Simulation summary

Task: estimate the strained cells' stresses (r2SCAN) result for ordered Mg0.25Zn0.75Sb (P2_1) (temperature: 900, bands: hse06, carriers: holes, doping: 19).
Answer: input longitudinal modulus for the AMSET calculation 89 GPa

Task: estimate the r2SCAN+U+rVV10 result for MnZr2Cl6 (P-3m1) (temperature: 300).
Answer: four-phonon scattering fraction for heat-carrying modes at 300 K from the Boltzmann transport equation with r2SCAN+U 6.0 % and Λ_50 (r2SCAN+U phonon BTE, 300 K) 48.7 nm

Task: estimate the r²SCAN result for TiMn2 Laves phase.
Answer: D_calc 6.16 g cm⁻³, ΔE vs. competing phases -46 meV atom⁻¹, crystal binding energy relative to isolated atoms 3.85 eV per atom and DOS(E_F) 0.56 per eV per atom

Q: What does r²SCAN give for Mg5Ga6O14 (P-1)?
A: The volume is 10 Å³ per atom.